Simulation summary

- thermal ALD of rhodium on (111)-oriented rhodium by sequential exposure to (C5H5)Rh(cod) and N$_2$H$_4$, doses: 10 Pa for 2 s then 100 Pa for 10 s, with 5 s purges, cod: 1,5-cyclooctadiene: a mean-field microkinetic model on optB88-vdW//rev-vdW-DF2 (worse than guessing on published processes) (remark: this model missed its lab check; the model has no sink for the precursor's carbon, so any that stays limits growth; near this end, the cycles swing, perhaps falsely, and their mean is taken) lowest deposition temperature within the ALD window, scanned from 50 to 400 °C 350 °C
- thermally driven Ru ALD on the Ru(0001) substrate from the acetylacetonate precursor Ru(acac)2(CO)$_2$ with subsequent O$_2$ and final H$_2$ doses, doses: 10 Pa for 2 s then 100 Pa for 10 s then 100 Pa for 10 s, with 5 s purges, acac: acetylacetonate: a mean-field microkinetic model on rev-vdW-DF2 (worse than guessing on published processes) (remark: this model missed its lab check; the model has no sink for the precursor's carbon, so any that stays limits growth; the precursor may go on decomposing, so the real window may end far lower; the film may be impure) lowest deposition temperature within the ALD window, scanned from 50 to 400 °C 100 °C
- thermal ALD of Mo on Mo(321) using CpMo(CO)2(η3-C3H5) followed by O$_2$, doses: 10 Pa for 2 s then 100 Pa for 10 s, with 5 s purges: a mean-field microkinetic model on RPBE//rev-vdW-DF2 (worse than guessing on published processes) (remark: this model missed its lab check; every site acts as a step edge in the model; the precursor already loosens a ligand as it lands; the model has no sink for the precursor's carbon, so any that stays limits growth; temperatures at which the model couldn't be solved count as giving no growth; saturation is unsure, as dense layers rebuild the surface) lowest deposition temperature within the ALD window, scanned from 50 to 400 °C 250 °C